At the DFT (LDA) level, a (010)-cut slab of Pt₂B (~8 Å thick, outermost Pt replaced by Pd) shows a vacuum work function of 4.87 eV.

According to DFT-r2SCAN, the (010) surface of Mg4La2PtPd (Amm2) (4.3 Å film) (remark: doubtful) has a vacuum work function of 2.76 eV.

According to r2SCAN+rVV10, a nanosheet of monoclinic Cr₃CoTe₈ (C2/m, #12) (N = 2 layers) has a vacuum work function of 5.34 eV.

At the DFT-r2SCAN level, the tetragonal Ti₃MoCu₂(110) surface (P4/mmm, #123) (6.7 Å thick) shows a vacuum work function of 4.38 eV.

At the DFT-PBEsol level, the monoclinic Mo₂As₃(100) surface (P2₁/m, #11) (12.0 Å thick) shows a vacuum work function of 5.11 eV.

At the DFT-r2SCAN level, the cubic Ra₂SrPtO₆(110) surface (Fm3̄m, #225) (9.1 Å thick) shows a vacuum work function of 4.57 eV.

At the DFT-r2SCAN level, the tetragonal Y₄SiSe₃(100) surface (I4/mmm, #139) (14.3 Å thick) shows a vacuum work function of 2.82 eV.

According to EV93, the tetragonal Nb₅IrRh₄(101) surface (P4/mmm, #123) (8.4 Å thick) has a vacuum work function of 3.59 eV.

At the HSE03 level, the rhombohedral Y₂Pt₆P(0001) surface (R3̄m, #166) (5.7 Å thick) shows a vacuum work function of 4.92 eV.

At the WC level, the tetragonal Rb(001) surface (I4/mmm, #139) (16.0 Å thick) shows a vacuum work function of 0.77 eV. Experiment gives Rb (Im-3m) a work function of 2.1 eV (photoelectric).

According to DFT-r2SCAN, the monoclinic Ga₈Al₃(100) surface (C2/m, #12) (8.5 Å thick) (remark: doubtful: the cells may differ in a second way, such as a distortion that only some of them made, so their differences needn't come from the stated change) has a vacuum work function of 4.42 eV.

At the DFT-PBEsol level, the rhombohedral SrPd₂Al(112̄0) surface (R3̄m, #166) (8.7 Å thick) shows a vacuum work function of 3.68 eV.